Simulation summary

Formula	Space group	System	Method	Remark	Result
δ-titanium nitride	-	+3.6% biaxial strain in (001), no Poisson relaxation	SevenNet-l3i5 (machine-learned potential)	-	energy relative to the unstrained cell 48.54 meV/atom; mean in-plane stress, positive in tension 20.90 GPa
Cu2CdSnO4	P-3m1	-0.5% biaxial strain in the (10-10) plane	MACE-MPA-0 (machine-learned potential)	-	energy relative to the unstrained cell 0.447 meV/atom; mean in-plane stress, positive in tension -0.959 GPa
monoclinic Li2CoGeO4	P2/m	+1% uniaxial deformation along [010]	rigid-ion Morse (force field)	-	energy relative to the unstrained cell 0.822 meV/atom; uniaxial stress, positive in tension 2.904 GPa
Fe6CoPt	P4/mmm	+0.8% biaxial strain in the (100) plane	PET-OMat-S (machine-learned potential)	-	energy relative to the unstrained cell 1.520 meV/atom; mean in-plane stress, positive in tension 2.418 GPa
monoclinic PtNiGe2	P21/c	-1.2% uniaxial deformation along [001]	CHGNet 0.3.0 (machine-learned potential)	doubtful: it relaxed to a cell whose proportions differ from the given one's by over 8%	energy relative to the unstrained cell 0.699 meV/atom; uniaxial stress, positive in tension -1.145 GPa
rhombohedral Ge4Si3	R3m	-3.6% isotropic strain within the (0001) plane	GGA-PBE	-	energy relative to the unstrained cell 34.83 meV/atom; mean in-plane stress, positive in tension -7.382 GPa
tetragonal Bi2Pd	-	-3.6% uniaxial deformation along [110]	optB88-vdW	doubtful	energy relative to the unstrained cell 5.142 meV/atom
Rb2CrF6	Fm-3m	+1% biaxial strain in the (001) plane	MACE-MPA-0 (machine-learned potential)	-	energy relative to the unstrained cell 0.042 meV/atom; mean in-plane stress, positive in tension 0.045 GPa
3C-SiC	F-43m	-2% biaxial strain in the (111) plane	PET-OMat-S (machine-learned potential)	-	energy relative to the unstrained cell 15.72 meV/atom; mean in-plane stress, positive in tension -12.55 GPa
rhombohedral ScBi2GaO6	R3	-1% uniaxial deformation along [0001]	GGA-PBE	-	energy relative to the unstrained cell 0.548 meV/atom; uniaxial stress, positive in tension -1.331 GPa
hexagonal V2NbN3	P-6	+0.75% isotropic strain within the (0001) plane	PET-OMAD-S (machine-learned potential)	-	energy relative to the unstrained cell 2.010 meV/atom; mean in-plane stress, positive in tension 4.399 GPa
Al2GeSiO7	Cm	+0.5% biaxial strain in the (001) plane	SevenNet-0 (machine-learned potential)	-	energy relative to the unstrained cell 0.391 meV/atom; mean in-plane stress, positive in tension 1.153 GPa
stannite CZTSe	-	+1.6% isotropic strain within the (001) plane	PET-MAD-S 1.6 (machine-learned potential)	-	energy relative to the unstrained cell 2.466 meV/atom; mean in-plane stress, positive in tension 1.053 GPa
cubic potassium hexachlorotungstate(IV) (K2WCl6)	Fm-3m	-1% isotropic strain within the (001) plane	SevenNet-0 (machine-learned potential)	-	energy relative to the unstrained cell 0.279 meV/atom; mean in-plane stress, positive in tension -0.170 GPa
rhombohedral Sb2Se2Te	R-3m	+2% isotropic strain within the (0001) plane	PET-OMAD-S+D3(BJ) (machine-learned potential)	-	energy relative to the unstrained cell 3.835 meV/atom; mean in-plane stress, positive in tension 1.092 GPa
trigonal ordered Si0.5Ge0.5	P-3m1	+1.5% isotropic strain within the (0001) plane	Tersoff (force field)	-	energy relative to the unstrained cell 5.863 meV/atom; mean in-plane stress, positive in tension 2.874 GPa
rhombohedral Li2Sr6SbAsO12	R-3	+1.6% biaxial strain in (11-20), no Poisson relaxation	GGA-PBEsol	-	energy relative to the unstrained cell 4.801 meV/atom; mean in-plane stress, positive in tension 3.448 GPa
orthorhombic KFeCl3	Pnma	+1.5% biaxial strain in (010), no Poisson relaxation	MACE-MPA-0 (machine-learned potential)	-	energy relative to the unstrained cell 1.640 meV/atom; mean in-plane stress, positive in tension 0.682 GPa
ZrSnS4	-	2D sheet, +2.4% in-plane uniaxial strain perpendicular to the shortest lattice vector	rev-vdW-DF2	-	energy relative to the unstrained cell 3.759 meV/atom; uniaxial stress, positive in tension 1.248 N/m
orthorhombic PdSeS	Pca21	+3% biaxial strain in (010), no Poisson relaxation	rev-vdW-DF2	doubtful	energy relative to the unstrained cell 22.25 meV/atom
orthorhombic Ti8BiO7	Cmmm	+2.4% isotropic strain within the (001) plane	MACE-MPA-0 (machine-learned potential)	-	energy relative to the unstrained cell 7.719 meV/atom; mean in-plane stress, positive in tension 3.909 GPa
tetragonal Mg2ZnO3	I4/mmm	uniaxial ε_[100] = +1.6%, ε⊥ = 0	rigid-ion Morse (force field)	-	energy relative to the unstrained cell 2.282 meV/atom; uniaxial stress, positive in tension 4.779 GPa
hcp lanthanum	P63/mmc	+1.6% isotropic strain within the (0001) plane	revPBE+D3(BJ)	doubtful	energy relative to the unstrained cell 3.387 meV/atom
3R-molybdenum disulphide	R3m	+2.4% uniaxial deformation along [11-20]	PBE+D3(BJ)	-	energy relative to the unstrained cell 5.997 meV/atom; uniaxial stress, positive in tension 4.692 GPa